DFT results

crystal & case & functional & remark & result \\
\hline
isolated neutral F–Os atom pair & lowest electronic state found, relative to the separate atoms & scalar-relativistic CCSD(T) & not checked against measurements; lacks spin-orbit coupling, which matters here & interaction energy (1.4 Å apart) 2.509 eV; interaction energy (1.5 Å apart) -1.015 eV; interaction energy (1.6 Å apart) -2.874 eV \\
an isolated pair of neutral In and Te atoms & lowest electronic state found, relative to the separate atoms & scalar-relativistic LDA & not checked against measurements & interaction energy (1.4 Å apart) 48.31 eV; interaction energy (1.5 Å apart) 31.00 eV; interaction energy (1.6 Å apart) 19.46 eV; interaction energy (1.8 Å apart) 6.345 eV; interaction energy (2 Å apart) 0.297 eV; interaction energy (2.2 Å apart) -2.332 eV \\
isolated neutral C–Sn atom pair & lowest electronic state found, relative to the separate atoms & scalar-relativistic MP2 & not checked against measurements & interaction energy (0.45 Å apart) 863.0 eV; interaction energy (0.5 Å apart) 643.9 eV; interaction energy (0.6 Å apart) 361.7 eV; interaction energy (0.7 Å apart) 209.1 eV; interaction energy (0.8 Å apart) 125.4 eV; interaction energy (0.9 Å apart) 77.33 eV \\
isolated neutral He–Br atom pair & lowest electronic state found, relative to the separate atoms & scalar-relativistic PBE0 & not checked against measurements & interaction energy (0.7 Å apart) 62.25 eV; interaction energy (0.8 Å apart) 38.58 eV; interaction energy (0.9 Å apart) 25.11 eV; interaction energy (1 Å apart) 17.12 eV; interaction energy (1.1 Å apart) 11.86 eV; interaction energy (1.2 Å apart) 8.308 eV \\
an isolated pair of neutral K and Tc atoms & lowest electronic state found, relative to the separate atoms & scalar-relativistic r2SCAN & not checked against measurements; r2SCAN's free Tc atom has a configuration that isn't the lowest in CCSD(T) & interaction energy (1.5 Å apart) 14.50 eV; interaction energy (1.6 Å apart) 9.309 eV; interaction energy (1.8 Å apart) 3.985 eV; interaction energy (2 Å apart) 1.948 eV; interaction energy (2.2 Å apart) 0.772 eV; interaction energy (2.4 Å apart) 0.079 eV \\
isolated neutral F–Te atom pair & lowest electronic state found, relative to the separate atoms & scalar-relativistic PBE0 & not checked against measurements & interaction energy (1.1 Å apart) 43.11 eV; interaction energy (1.2 Å apart) 23.72 eV; interaction energy (1.3 Å apart) 11.96 eV; interaction energy (1.4 Å apart) 4.918 eV; interaction energy (1.5 Å apart) 0.782 eV; interaction energy (1.6 Å apart) -1.569 eV \\
isolated neutral As–Ba atom pair & lowest electronic state found, relative to the separate atoms & scalar-relativistic Hartree-Fock & not checked against measurements & interaction energy (0.3 Å apart) 10724.2 eV; interaction energy (0.35 Å apart) 7296.4 eV; interaction energy (0.4 Å apart) 5049.1 eV; interaction energy (0.45 Å apart) 3560.5 eV; interaction energy (0.5 Å apart) 2600.5 eV; interaction energy (0.6 Å apart) 1487.1 eV \\
isolated neutral P–Sc atom pair & lowest electronic state found, relative to the separate atoms & scalar-relativistic PBE0 & not checked against measurements & interaction energy (1 Å apart) 74.84 eV; interaction energy (1.1 Å apart) 46.87 eV; interaction energy (1.2 Å apart) 29.77 eV; interaction energy (1.3 Å apart) 19.01 eV; interaction energy (1.4 Å apart) 11.79 eV; interaction energy (1.5 Å apart) 6.911 eV \\
an isolated pair of neutral Mg and Pt atoms & lowest electronic state found, relative to the separate atoms & scalar-relativistic MP2 & not checked against measurements; lacks spin-orbit coupling, which matters here & interaction energy (0.9 Å apart) 175.0 eV; interaction energy (1 Å apart) 111.3 eV; interaction energy (1.1 Å apart) 70.92 eV; interaction energy (1.2 Å apart) 44.90 eV; interaction energy (1.3 Å apart) 28.30 eV; interaction energy (1.5 Å apart) 10.17 eV \\
isolated neutral Pd–I atom pair & lowest electronic state found, relative to the separate atoms & scalar-relativistic Hartree-Fock & not checked against measurements & interaction energy (1.4 Å apart) 47.66 eV; interaction energy (1.5 Å apart) 30.72 eV; interaction energy (1.6 Å apart) 19.58 eV; interaction energy (1.8 Å apart) 7.459 eV; interaction energy (2 Å apart) 2.101 eV; interaction energy (2.2 Å apart) -0.482 eV \\
isolated neutral Be–Xe atom pair & lowest electronic state found, relative to the separate atoms & scalar-relativistic MP2 & not checked against measurements & interaction energy (1.6 Å apart) 7.705 eV; interaction energy (1.8 Å apart) 4.234 eV; interaction energy (2 Å apart) 2.517 eV; interaction energy (2.2 Å apart) 1.588 eV; interaction energy (2.4 Å apart) 1.025 eV; interaction energy (2.6 Å apart) 0.655 eV \\
isolated neutral Al–Ag atom pair & lowest electronic state found, relative to the separate atoms & scalar-relativistic MP2 & not checked against measurements & interaction energy (0.2 Å apart) 10965.9 eV; interaction energy (0.25 Å apart) 6730.2 eV; interaction energy (0.3 Å apart) 4437.4 eV; interaction energy (0.35 Å apart) 3096.9 eV; interaction energy (0.4 Å apart) 2204.5 eV; interaction energy (0.45 Å apart) 1581.3 eV \\